Calculated properties

Within ωB97X-D3(BJ), the gas-phase ligand-exchange reaction AlH(CH3)Cl + BH3 → AlH2Cl + BH2CH3 is found to have a newly formed Al–H bond distance in product 1 of 1.57 Å, a Mayer bond order (MBO) of the newly formed Al–H bond in the first product of 0.95, a Hirshfeld partial charge on the Al atom of the first product of 0.52 e, a r_B–C (new bond in product 2) of 1.56 Å, a B–C Mayer bond order in the second product (new bond) of 1.16 and a B Hirshfeld charge (product 2) of 0.18 e.